Simulation summary

1. ScAlO3 perovskite in Pnma, Ni substituting for Al, 1 in 8: r²SCAN+rVV10 total magnetization of the cell 1 Bohr magnetons, maximum atom-resolved spin moment 0.853 Bohr magnetons
2. NiBaO₃ in #186, Ta-for-Ba substitution, 1/6 substitution: optB86b-vdW total magnetization of the cell 3.001 Bohr magnetons, maximum atom-resolved spin moment 0.714 Bohr magnetons
3. monoclinic barium lanthanum tin oxide (BaLa$_2$SnO$_6$) in P2$_1$/c, vanadium atom occupying a Sn lattice site, on 1 of 4 sublattice sites: DFT-PBEsol total magnetization of the cell 1 Bohr magnetons, maximum atom-resolved spin moment 0.805 Bohr magnetons
4. reidite (ZrSiO$_4$) in I4$_1$/a, Fe atom occupying a Si lattice site, on 1 of 8 sublattice sites: DFT (r2SCAN) total magnetization of the cell 4 Bohr magnetons, maximum atom-resolved spin moment 3.068 Bohr magnetons
5. wurtzite ZnSe, Mn atom occupying a Zn lattice site, on 1 of 18 sublattice sites: DFT (r2SCAN) total magnetization of the cell 5 Bohr magnetons, maximum atom-resolved spin moment 4.413 Bohr magnetons
6. rhombohedral strontium palladium bismuth oxide (SrPdBi$_2$O$_6$) in R3, Te atom occupying a Bi lattice site (site 2 of 2), on 1 of 8 sublattice sites: DFT (LDA) total magnetization of the cell 0.998 Bohr magnetons, maximum atom-resolved spin moment 0.509 Bohr magnetons
7. Fr2AsCl5 in I4mm, Te substituting for Cl (site 2 of 2), 1 in 20: r²SCAN+rVV10 total magnetization of the cell 1 Bohr magnetons, maximum atom-resolved spin moment 0.489 Bohr magnetons
8. monoclinic AlNbO$_4$, Ta atom occupying an Al lattice site, on 1 of 6 sublattice sites: r²SCAN+rVV10 total magnetization of the cell 2 Bohr magnetons, maximum atom-resolved spin moment 0.384 Bohr magnetons